Simulation summary

HSEsol predicts that K₂CdSiSe₄ (space group I4̄) (+1.5% uniaxial strain along [110]) has a calculated lowest direct bandgap of 2.845 eV.
GW (G0W0 from LDA) gives SiGeO₄ (space group Cmmm) (+3% uniaxial strain along [001]) a calculated lowest direct bandgap of 4.611 eV.
DFT-r2SCAN gives CsRbAgBiCl₆ (space group F4̄3m) a mass density of 3.978 g cm⁻³, a ⟨dNN⟩ of 2.909 angstrom, a cell length a of 10.77 angstrom and an average Bi-site bond length (6 nearest neighbors) of 2.703 angstrom.
HSE06@PBE predicts that Zn₃Se₂S (space group Imm2) has a calculated lowest direct bandgap of 2.354 eV.
DFT-r2SCAN predicts that Ba₂ScFeO₅ (space group Imma) has a calculated k-mesh bandgap (can be wider than the actual bandgap, values under 0.1 eV given as 0) of 2.23 eV.
DFT-r2SCAN predicts that CuGaTi₂Se₆ (space group P4/mmm) (remark: doubtful: it includes the strain energy of another functional's geometry) has a ΔHf of -0.30 eV atom⁻¹.
DFT-PBEsol predicts that PdAs₆H₁₂O₄ (space group C2/m) has a harmonic mean of the directional hole effective masses of 1.634 mₑ.
GFN1-xTB (tight binding) gives GeSi2N4 (space group Imma) (+0.8% biaxial strain in the (001) plane) a cell volume per atom of 9.5 A^3/atom.
DFT-PBEsol predicts that WMoTe₄ (space group P2₁/m) (+1.6% biaxial strain in the (001) plane) has an electronic density of states near the Fermi level (within about 0.4 eV) of 0.349 states/eV per atom.
DFT-PBE gives Sn2GeSi3N8 (space group Pm) (-2% biaxial strain in the (001) plane) a calculated lowest direct bandgap of 2.141 eV.
DFT-PBEsol predicts that CdHgSSe (space group R3m) (-3% biaxial strain in the (0001) plane, other dimensions held) has an elastic strain energy of 21.36 meV per atom and a half-trace of the in-plane stress tensor (compression negative) of -4.337 GPa.
HSE06@PBE predicts that WMoSeSTe₂ (space group P3m1) (+1.5% biaxial strain in the (0001) plane) has a calculated energy gap of 0.56 eV.
DFT-PBEsol predicts that RbKS3 (space group Cmc21) has a maximum first-shell bond length around potassium of 3.678 angstrom.
rVV10 gives PdNiSi (space group P-62m) (+2% biaxial strain in the (11-20) plane, other dimensions held) an electronic density of states near the Fermi level (within about 0.2 eV) of 0.262 states/eV per atom.
PW91 predicts that Ge₃TiO₈ (space group Immm) has a calculated energy gap of 1.70 eV.
DFT-HSE06 gives CdTe a calculated lowest direct bandgap of 1.293 eV. Experimentally, it has a band gap of 1.43 eV (zincblende, 298 K).